We ran r2SCAN meta-GGA on Sr2Cu3Au (Fmmm) and found that its DOS at the Fermi level is 0.33 per eV per atom.
When Sr₄La₂MgRu₂O₁₂ (P4/nmm, No. 129) is calculated with r2SCAN meta-GGA, the DOS at the Fermi level is 0.14 per eV per atom.
We ran r2SCAN meta-GGA on Y₃Mg₄Cu₂ (C2/m, No. 12) and found that its DOS at the Fermi level is 0.61 per eV per atom.
We ran r2SCAN meta-GGA on Ce₅AgSn₃ (P6₃/mcm, No. 193) and found that its DOS at the Fermi level is 0.71 per eV per atom.
When Zr4Fe3Al16 (P4/mmm) is calculated with r2SCAN meta-GGA, the DOS at the Fermi level is 0.36 per eV per atom.
When CaHfTiPt₂ (I4̄m2, No. 119) is calculated with r2SCAN meta-GGA, the DOS at the Fermi level is 0.46 per eV per atom.
We ran r2SCAN meta-GGA on V2Mo6Al (C2/m) and found that its DOS at the Fermi level is 0.75 per eV per atom.
We ran r2SCAN meta-GGA on CrNi₆Ga (P4/mmm, No. 123) and found that its DOS at the Fermi level is 0.91 per eV per atom.
We ran r2SCAN meta-GGA on Mg2Rh2AgZn5 (P4/mbm) and found that its DOS at the Fermi level is 0.31 per eV per atom.
When Sr₁₁Ga₄Sn₃ (Fm3̄m, No. 225) is calculated with r2SCAN meta-GGA, the DOS at the Fermi level is 0.41 per eV per atom.
When CuGa₂Al₆ (Immm, No. 71) is calculated with r2SCAN meta-GGA, the DOS at the Fermi level is 0.26 per eV per atom.
When ScPt₂Si (Cmcm, No. 63) is calculated with r2SCAN meta-GGA, the DOS at the Fermi level is 0.25 per eV per atom.
When Pt₂SnBi₂ (P2₁/m, No. 11) is calculated with r2SCAN+rVV10, the DOS at the Fermi level is 0.38 per eV per atom.
When Ta₂Ru₅Rh (Pbam, No. 55) is calculated with r2SCAN meta-GGA, the DOS at the Fermi level is 0.99 per eV per atom.
When Hf₃RhGe₃ (C2/m, No. 12) is calculated with r2SCAN meta-GGA, the DOS at the Fermi level is 0.39 per eV per atom.
We ran r2SCAN+rVV10 on BaCuAl (P4/nmm, No. 129) and found that its DOS at the Fermi level is 0.59 per eV per atom.
We ran r2SCAN meta-GGA on Sc₃Rh₄Ga₂ (P3̄m1, No. 164) and found that its DOS at the Fermi level is 0.45 per eV per atom.
We ran r2SCAN meta-GGA on AgNi₅Te₈ (F4̄3m, No. 216) and found that its DOS at the Fermi level is 0.62 per eV per atom.
We ran r2SCAN meta-GGA on LiPaIr (P4/nmm, No. 129) and found that its DOS at the Fermi level is 0.49 per eV per atom.
We ran r2SCAN meta-GGA on La₂YRu (Pnma, No. 62) and found that its DOS at the Fermi level is 0.98 per eV per atom.
We ran r2SCAN meta-GGA on Pu(BH₄)₂ (R3̄m, No. 166) and found that its DOS at the Fermi level is 0.019 per eV per atom.
We ran r2SCAN meta-GGA on Y₂Ni₃GaGe₄ (P4̄m2, No. 115) and found that its DOS at the Fermi level is 0.35 per eV per atom.
We ran r2SCAN meta-GGA on TiMoSn (I4/mmm, No. 139) and found that its DOS at the Fermi level is 0.85 per eV per atom.
We ran r2SCAN meta-GGA on Ti₈Bi (I4/mmm, No. 139) and found that its DOS at the Fermi level is 1.02 per eV per atom.